According to DFT-PBEsol, Ti<sub>3</sub>Te<sub>2</sub>Se [R32, no. 155] (remark: without LO-TO splitting) has a highest zone-center phonon of 294 cm⁻¹.
At the DFT-r2SCAN level, full-Heusler MnFe<sub>2</sub>Si (remark: without LO-TO splitting) shows a highest zone-center phonon of 348 cm⁻¹.
At the DFT-r2SCAN level, TiNiCuAl [F-43m] (at 8 GPa) (remark: without LO-TO splitting) shows a highest zone-center phonon of 341 cm⁻¹.
At the DFT-r2SCAN level, VFe<sub>4</sub>AlGe<sub>2</sub> [R-3m, no. 166] (remark: without LO-TO splitting) shows a highest zone-center phonon of 361 cm⁻¹.
According to DFT-r2SCAN, BaCu2O2 [I41/amd] (+2.25% shear strain between [001] and [100]) (remark: without LO-TO splitting) has a highest zone-center phonon of 613 cm⁻¹.
According to DFT-PBEsol, cadmium silicon diphosphide [I-42d, no. 122] (+1% isotropic strain within the (100) plane) (remark: without LO-TO splitting) has a highest zone-center phonon of 469 cm⁻¹.
According to DFT-PBEsol, alpha-LiAlO2 [R-3m] (remark: without LO-TO splitting) has a highest zone-center phonon of 714 cm⁻¹.
According to DFT-PBEsol, HfSi<sub>5</sub>C<sub>6</sub> [R3, no. 146] (-3% isotropic strain within the (0001) plane) (remark: without LO-TO splitting) has a highest zone-center phonon of 909 cm⁻¹.
At the PET-OMAD-S (machine-learned potential) level, Hg<sub>2</sub>SiSeS<sub>3</sub> [P1, no. 1] (remark: without LO-TO splitting) shows a highest zone-center phonon of 499 cm⁻¹.
At the SevenNet-l3i5 (machine-learned potential) level, ZnLi<sub>2</sub>SiS<sub>4</sub> [Pmn2<sub>1</sub>, no. 31] (remark: without LO-TO splitting) shows a highest zone-center phonon of 509 cm⁻¹.
According to DFT-r2SCAN, Ca<sub>2</sub>Y<sub>2</sub>AgAuTe<sub>6</sub> [Amm2, no. 38] (+1% isotropic strain within the (001) plane) (remark: without LO-TO splitting) has a highest zone-center phonon of 177 cm⁻¹.
At the DFT-r2SCAN level, Ti<sub>5</sub>MoCo<sub>4</sub> [P4/mmm, no. 123] (+0.75% isotropic strain within the (110) plane) (remark: without LO-TO splitting) shows a highest zone-center phonon of 332 cm⁻¹.
At the DFT-r2SCAN level, Sr<sub>2</sub>ZnTe<sub>2</sub>F<sub>2</sub> [P-4m2, no. 115] (remark: without LO-TO splitting) shows a highest zone-center phonon of 279 cm⁻¹.
At the DFT-PBEsol level, K<sub>2</sub>ThCu<sub>2</sub>S<sub>4</sub> [C2/m, no. 12] (pressurized to 6 GPa) (remark: without LO-TO splitting) shows a highest zone-center phonon of 336 cm⁻¹.
At the SevenNet-l3i5 (machine-learned potential) level, Tl<sub>4</sub>GeBi<sub>2</sub>S [I-42m, no. 121] (remark: without LO-TO splitting) shows a highest zone-center phonon of 176 cm⁻¹.
According to DFT-PBEsol, LiYTe<sub>2</sub> [P3m1, no. 156] (remark: without LO-TO splitting) has a highest zone-center phonon of 334 cm⁻¹.